With LAK on r2SCAN geometries, we obtain for wz-CdS (P6_3mc) with 1.39% In substitution on the Cd sublattice, 2.8×10²⁰ cm⁻³ (periodic doping, neutral charge state, lattice vectors held at pristine r2SCAN+rVV10 values, SOC off) (remark: the same calculation in HSE06 missed its lab check) a c-axis optical effective mass of the undoped host at the same electron density in the rigid-band approximation of 0.300 m_0 and an in-plane (⊥ c) electron optical mass for the rigid-band host at equal carrier concentration of 0.325 m_0. Calculations on the reaction AlH(Me-amd)* → Al(Me-amd)* + H* on Cu(111) (Me-amd: N,N'-dimethylacetamidinate) with r2SCAN+rVV10//rev-vdW-DF2 (remark: the same calculation in rev-vdW-DF2 missed its lab check) yield an energy barrier for the surface reaction from the adsorbed initial state of 0.11 eV. With r2SCAN meta-GGA, we obtain for interstitial H at the coherent twin boundary on (111) in Pt in Fm-3m (remark: not checked against measurements) a segregation energy at the lowest-energy site in the fault (negative = bound) of -0.074 eV. With PBEsol on HSE06 geometries, we obtain for Zr on Al's site next to interstitial N in wurtzite AlN in P63mc (charge -1, spin 1/2, about C1 symmetry, nucleus: N with 3 Al at 1.76 to 2.00 Å and 1 Zr at 2.05 Å, part of the defect, 2.06 Å from the atom with the most spin) (remark: this charge is never the stable one) a ¹⁴N Fermi contact hyperfine constant of 28.3 MHz, a dipolar hyperfine coupling T of ¹⁴N (A∥ = A_iso + 2T) of 20.2 MHz, a ¹⁴N nuclear quadrupole coupling constant of 1.92 MHz and a ∫(ρ↑ − ρ↓) dV over the atom's Voronoi cell of 0.371 electrons.